Crystal  Space group  System  Theory  Remark  Result  measured
Zr6CN5  C2/m, No. 12  +2% uniaxial strain along [010]  DFT-r2SCAN  -  a 5.621 Å; lattice constant b 9.975 Å; lattice constant c 5.626 Å; ρ_calc 7.040 g/cm3; ⟨dNN⟩ 2.290 Å; minimum first-shell distance around Zr 2.268 Å  -
C2As2F12N2Te4  P21/c, No. 14  at 8 GPa  rev-vdW-DF2  -  electron effective mass m* 0.65 m_e  -
CTe2  Pbcn, No. 60  -  r2SCAN+D3(BJ)  without LO-TO splitting  highest optical phonon frequency at Γ 1132 1/cm  -
UCoGa5  P4/mmm  -  DFT-r2SCAN  -  electronic DOS in a window of about ±0.2 eV centered on the Fermi energy 0.459 states/eV per atom  -
Zn2CuCaSe4  I-42m, No. 121  -1.2% uniaxial strain along [110]  PET-MAD-S 1.6 (machine-learned potential)  -  elastic strain energy 0.363 meV atom⁻¹; tension-positive uniaxial stress -0.385 GPa  -
CsMg2Cu2As3  Pmmm  -  AM05  -  electronic DOS in a window of about ±0.2 eV centered on the Fermi energy 0.492 states/eV per atom  -
HgPb2S3  I4/mmm, No. 139  -  DFT-r2SCAN  -  atomic volume 25 Å³ per atom  -
Sr6IrO  P-31m  +1.6% uniaxial strain along [0001], other dimensions held  HISS  -  electronic DOS in a window of about ±0.2 eV centered on the Fermi energy 0.572 states/eV per atom; elastic strain energy 2.117 meV atom⁻¹; tension-positive uniaxial stress 0.994 GPa  -
NiSn2SrF8  P2/m, No. 10  -  DFT-PBEsol  -  E_f -2.4 eV per atom  -
GaMn2Ti  P4/mmm, No. 123  -  TM  doubtful  magnetic moment 0.7 μ_B/atom  -
Hf4WC5  R3m, No. 160  -  DFT-r2SCAN  -  electronic DOS in a window of about ±0.2 eV centered on the Fermi energy 0.380 states/eV per atom  -
PdNiCo2Fe  P-1, No. 2  P-1 order with 60% unlike pairs  PET-OMat-S (machine-learned potential)  -  E_f 0.0 eV per atom  -
Mg2LaSi2  P-3m1, No. 164  -  BEEF-vdW  -  electronic DOS in a window of about ±0.2 eV centered on the Fermi energy 0.627 states/eV per atom; VRH shear modulus G 28.21 GPa; VRH Young's modulus 72.50 GPa; stiffness matrix element C11 95.18 GPa; stiffness matrix element C12 38.24 GPa; stiffness matrix element C13 39.28 GPa  -
Cu5Pt3  P4/mmm  -  EAM (force field)  -  stiffness matrix element C44 76.10 GPa; Hill-averaged Poisson ratio 0.377; polycrystalline longitudinal sound velocity 3.882 km/s; vt (polycrystal) 1.723 km/s; Debye characteristic temperature from elastic data 251.0 K  -
PbSnPd4YMg  C2/m, No. 12  at 5 GPa  DFT-PBEsol  -  electronic DOS in a window of about ±0.4 eV centered on the Fermi energy 0.411 states/eV per atom  -
YSbS  Pmmn, No. 59  on the lattice of YAsS  DFT-HSE06  -  electronic DOS in a window of about ±0.4 eV centered on the Fermi energy 0.054 states/eV per atom  -
SnNb3O8  P2, No. 3  -  PET-OMat-S (machine-learned potential)  -  VRH shear modulus G 40.44 GPa; VRH Young's modulus 104.9 GPa; Hill-averaged Poisson ratio 0.297; polycrystalline longitudinal sound velocity 5.067 km/s; vt (polycrystal) 2.721 km/s; Debye characteristic temperature from elastic data 381.7 K  -
SrVSbO6  P-1  P-1 order with 67% unlike pairs  SCAN+rVV10  doubtful: it includes the strain energy of another functional's geometry  relative energy E_rel (reference: Cm ordering) -2.716 meV atom⁻¹  -
ZnPb4S4Se  R3m, No. 160  -  DFT-PBEsol  doubtful: the gap is so narrow that the bands may be crossed or inverted  calculated bandgap 0.1 eV  -
ordered Mg0.25Cd0.75Se0.75Te0.25  Pmm2, No. 25  -  SOGGA  -  atomic volume 23 Å³ per atom  -
full-Heusler SnCo2Mn  -  +1% biaxial strain in the (111) plane  DFT-PBEsol  -  electronic DOS in a window of about ±0.2 eV centered on the Fermi energy 0.341 states/eV per atom; average band velocity magnitude at EF 5.200 10⁵ m/s; electron spin polarization in an energy window around EF 79.12 %; largest local spin magnetic moment μ_spin 3.160 μB; elastic strain energy 3.135 meV atom⁻¹; avg. in-plane stress (+ = tension) 3.827 GPa  unstrained SnCo2Mn (L2_1, Fm-3m): ordered moment 3.6 μB (for Mn)
C8H10N2O6  P1, No. 1  at 4.5 GPa  GW (G0W0 from HSE06)  -  calculated bandgap 5.3 eV  -
ScCu2O4  I41/a  -  r2SCAN-L  doubtful: it includes the strain energy of another functional's geometry  E_f -1.8 eV per atom  -
NiPt4Fe5  P4/mmm, No. 123  -  EAM (force field)  -  VRH shear modulus G 52.76 GPa; VRH Young's modulus 145.1 GPa; stiffness matrix element C11 291.5 GPa; stiffness matrix element C12 135.8 GPa; stiffness matrix element C13 181.6 GPa; stiffness matrix element C33 194.3 GPa  -